Computed values

ordered Sn₀.₂₅Ge₀.₇₅ (space group P4̄m2, No. 115) by WC → density of states within about 0.2 eV of the Fermi level 0.057 states/eV per atom
alpha-quartz SiO2 (space group P3121), +1.5% biaxial strain in the (0001) plane by HSE06@PBE → theoretical band gap 7.59 eV [measured: unstrained SiO2 (quartz, P3121): band gap = 9.0 eV (approximate)]
ScGe₂SbSe₅ (space group P3m1, No. 156) by HSE06 hybrid DFT → theoretical band gap 0.95 eV
alpha′-Ag₃In, biaxial ε∥ = +1%, (110) plane by GGA-PBE → density of states within about 0.2 eV of the Fermi level 0.290 states/eV per atom, mean Fermi velocity 12.36 10⁵ m/s
In2Ga3Sb5 (space group Imm2) by GGA-PBEsol → volume 30.9 Å³ per atom
ordered W₀.₇₅Mo₀.₂₅Si₂ (space group Cmmm, No. 65) by r2SCAN meta-GGA (remark: doubtful: the average over energy may be far from the value at the Fermi level itself, and can even change the other way) → density of states within about 0.4 eV of the Fermi level 0.092 states/eV per atom
Ge₁₁Sn (space group Cm, No. 8) by GGA-PBE → volume 25.0 Å³ per atom
Mg₂Zn₂SeTe₃ (space group Pm, No. 6) by GLLB-SC → theoretical smallest direct gap 1.636 eV
KLaRu₂O₆ (space group P4/mmm, No. 123), +1.2% shear, axes [110] and [001] by GGA-PBEsol (remark: doubtful) → largest spin moment on one atom 0.188 μB
B2 CoAl by EAM (force field) → volume 13.1 Å³ per atom
PbSnS2, sheet, +0.75% biaxial strain in its plane by GGA-PBE (remark: doubtful) → ionization potential 4.84 eV
HfTi7Si8 (space group Cm), -2.4% uniaxial strain along [010] by DFT-LDA → density of states within about 0.4 eV of the Fermi level 0.390 states/eV per atom, energy relative to the unstrained cell 6.271 meV/atom, uniaxial stress, positive in tension -5.456 GPa